{"compound": "hydroxylated α-cristobalite SiO2(101) (single silanols, 4.9 OH/nm²)", "system": "band of the Si-O stretch of O bonded to Hf and Si (mixed with the Hf-O stretch of O bonded to Hf and Si; one mode per cell) at the reacting site before the step O-HfBr3* + H2S → O-HfBr2(SH)* + HBr (earlier: HfBr4 binds at O-H and loses Br as HBr), 1.6 nm² surface cell", "method": "rev-vdW-DF2", "remark": "such values missed their lab check in r2SCAN+rVV10", "harmonic frequency ω [cm^-1]": 992}
{"compound": "Ge(111) surface with every top-layer Ge atom singly H-terminated", "system": "reaction Ge-H* + Si2Cl6 → Ge-Si(SiCl3)Cl2* + HCl (ligand exchange on a hydrogen-ended surface; SiCl3 = trichlorosilyl), 1.25 nm² supercell", "method": "rev-vdW-DF2//r2SCAN+rVV10", "remark": "not checked against measurements", "E_ads before reaction (negative = bound) [eV]": -0.32, "E(separated products) − E(separated reactants) [eV]": 0.30, "product-complex energy relative to the separated reactants (products adsorbed, not yet desorbed) [eV]": 0.11, "energy cost of desorbing the gaseous product from the surface [eV]": 0.19}
{"compound": "cubic trinickel silicide", "space_group": "Pm-3m", "system": "indium interstitial defect", "method": "r²SCAN", "remark": "not checked against measurements; a lower, disordered structure isn't counted; it pushes an atom of Ni off its site", "In defect formation energy (reference: elemental bulk In) [eV]": 5.20}
{"compound": "Si4O5N2-on-silicon system with (001) substrate orientation", "system": "interstitial H (charge +1; 0.1 Å into the Si from the interface; nearest its centre are H at 0.0 Å, Si at 1.5 Å and O at 2.3 Å) in a stack", "method": "PBEsol on HSE06 geometries", "remark": "atoms' shifts narrowly missed their lab check; one small model of the interface; includes a wider rearrangement of the stack; atoms move off their sites", "defect-induced initial-state O 1s CLS of a single atom at 2.9 Å from the centre of the defect [eV]": 0.66, "defect-induced initial-state Si 2p CLS of a single atom at 3.0 Å from the centre of the defect [eV]": 1.02, "initial-state Si 2p BE shift due to the defect for the atom with the 3rd highest of 3 distinct values 3.2 Å from its center [eV]": 0.00, "defect-induced chemical shift of the silicon 2p binding energy (initial state, one atom, 2nd highest value among 3 environments at 3.2 Å from the defect centre) [eV]": 0.25, "initial-state contribution to the defect-induced Si 2p binding-energy shift ΔE_B of an individual atom 3.2 Å from the defect center (algebraically largest of 3 distinct shifts at that distance) [eV]": 0.33, "defect-induced initial-state Si 2p CLS of a single atom at 3.3 Å from the centre of the defect [eV]": 0.26}
{"compound": "the aqueous cleavage of the Hf-O bond of Hf(OH)3-OHf(OH)3 (a cluster model of HfO2) by acid hydrolysis with H3O⁺", "system": "6 further explicit waters, etchant at 1 mol/L, hydrolysis", "method": "LC-ωPBE-D3(BJ)/SMD//B3LYP-D4", "remark": "this method missed its lab check; the metal has fewer neighbors than in many solids, so may react far more easily than its film; the metal may hold too few waters; ωB97M-V's barriers on metals are below measured ones; forms with a further bridge, which can be much lower, were left out", "ΔG‡(25 °C, largest rise from reactants or any earlier minimum) [kJ/mol]": 63.9, "lg(k/s⁻¹) per bond from Eyring theory at 25 °C and c(etchant) = 1 mol/L": 1.6}
{"compound": "bare Al(111)", "system": "ordered monolayer of the phosphonic acid C11H26NO3P (R-PO(OH)2 → RPO3H* + ½ H2, R = 11-aminoundecyl), 4.84 molecules per nm², 1 per cell", "method": "rev-vdW-DF2", "remark": "this kind of calculation missed its lab check; such changes were mostly too negative; a thicker slab binds a little more weakly", "change in work function after coating (Δφ) [eV]": -2.21}
{"compound": "ZrSi2", "space_group": "Cmcm", "system": "interstitial S, another low site, S takes a site of Si and pushes that atom out, S next to 3 Si and 4 Zr, host Si displaced off the lattice sites, 0.42 Å from the nearest ideal Si site", "method": "r²SCAN", "remark": "rough, from a coarse k-mesh", "relaxation volume [Å3]": 17.6}
{"compound": "gaseous SeH(SH)", "system": "name: hydrido(sulfanyl)selenium", "method": "G0W0@ωB97X-D3(BJ)//ωB97X-D3(BJ)", "binding energy of the occupied level numbered 1 from the HOMO, degenerate sets counted once [eV]": 9.6, "binding energy of the occupied level numbered 2 from the HOMO, degenerate sets counted once [eV]": 10.0, "binding energy of the occupied level numbered 3 from the HOMO, degenerate sets counted once [eV]": 12.2, "binding energy of the occupied level numbered 4 from the HOMO, degenerate sets counted once [eV]": 13.8, "binding energy of the occupied level numbered 5 from the HOMO, degenerate sets counted once [eV]": 15.0}
{"compound": "initially clean Si(111)-(2×2) adatom–rest-atom surface after adsorption of 3.9 I atoms per nm²", "system": "1.53 nm² supercell", "method": "HSE06//r2SCAN+rVV10", "remark": "a rebuilt layer, which a real surface needn't reach; r2SCAN+rVV10 missed its lab check on level shifts", "valence band maximum of the slab's upper half relative to vacuum [eV]": -5.70, "vacuum-referenced CBM projected on the upper half of the slab [eV]": -4.10}
{"compound": "reaction CpZrCl3* + AlCl2* → CpZrCl2* + AlCl3* on the Al-terminated ZrAl3(110) surface (D0_23 structure)", "method": "r2SCAN+rVV10//rev-vdW-DF2", "remark": "the same calculation in rev-vdW-DF2 missed its lab check; no saddle was found on the path", "barrier along the proposed path, relative to the separately adsorbed reactants [eV]": 0.08}
{"compound": "(0001) surface of β-Si3N4 covered by 6.0 NH2 and 6.0 NH per nm²", "system": "reaction N-Zr(NEtMe)3* + NH3 → N-Zr(NH2)(NEtMe)2* + HNEtMe (co-reactant's ligand exchange; following N-H* + Zr(NEtMe)4 → N-Zr(NEtMe)3* + HNEtMe; the grafted Zr is bonded to one NH and one NH2 of the surface), 1.50 nm² supercell", "method": "transition-state theory on HSE06-D3(BJ)//r2SCAN+rVV10", "remark": "r2SCAN+rVV10 missed its lab check on barriers", "log10[k(300 °C)/s⁻¹], starting from the adsorbed state": 5.9, "log10[k(400 °C)/s⁻¹], starting from the adsorbed state": 7.0}
{"compound": "gas-phase reaction RhF6 + CH3OH → Rh(CH3O)F5 + HF", "method": "ωB97M-V//ωB97X-D3(BJ)", "remark": "this method missed its lab check on transition metals' reaction enthalpies; spin-contaminated; a ground state's spin is unsure", "enthalpy of reaction at 298 K [kJ/mol]": -141.9, "Gibbs free energy of reaction at 100 °C and 1 bar [kJ/mol]": -144.0, "Gibbs free energy of reaction at 200 °C and 1 bar [kJ/mol]": -144.7, "Gibbs free energy of reaction at 300 °C and 1 bar [kJ/mol]": -145.8, "Gibbs free energy of reaction at 400 °C and 1 bar [kJ/mol]": -146.9}
{"compound": "parallel bilayer of GaSe-type AlSe in AbbA BccB stacking", "system": "stacking written from the bottom layer up, anion sites capitalized", "method": "optB86b-vdW", "remark": "not checked against measurements", "electrostatic potential jump from the vacuum below to the vacuum above [mV]": -1.1, "rigid-layer shear mode frequency [cm^-1]": 14.9, "interlayer breathing mode frequency in the rigid-layer approximation [cm^-1]": 29.8, "electrostatic potential offset Δφ of the upper layer relative to the lower (averaged over atomic positions) [mV]": -2.1}
{"compound": "MoC", "space_group": "P-6m2", "system": "interstitial Zn", "method": "r²SCAN", "partial charge on zinc from Bader analysis [e]": 0.18, "local magnetic moment on Zn [μB]": 0, "relaxation volume [Å3]": 14.9, "d_min(Zn-C) [Å]": 1.86, "d_min(Zn-Mo) [Å]": 2.34}
{"compound": "a-InGaZnO (In:Ga:Zn = 5:1:3)", "system": "O atom (bonded to 3 In; 3.08 Å from the defect) at an O vacancy holding two H (charge +2; as one H on metal and a hydroxyl; the missing O was bonded to 2 In and 2 Zn; nearest metals In at 1.9 Å, Zn at 2.1 Å, Zn at 2.2 Å, In at 2.6 Å and Zn at 3.7 Å)", "method": "HSE06 on r2SCAN geometries", "remark": "such values missed their lab check; a learned potential made the glass", "¹⁷O quadrupolar coupling constant C_Q [MHz]": 5.40}
{"compound": "gallium mononitride", "system": "scandium atom occupying a gallium lattice site neighboring a boron atom occupying a gallium lattice site, lowest formation energy configuration for each q", "method": "DD-r2SCAN", "remark": "not checked against measurements", "lowest principal value of the elastic dipole tensor for q = +1, E_F = E_VBM (positive = expansive) [eV]": -6.7, "elastic dipole P_mid (intermediate eigenvalue, positive for outward expansion of the crystal), charge +1, E_F = VBM [eV]": -3.0, "elastic dipole tensor, max. principal value (q = +1, E_F at VBM, > 0 for expansion) [eV]": 8.8}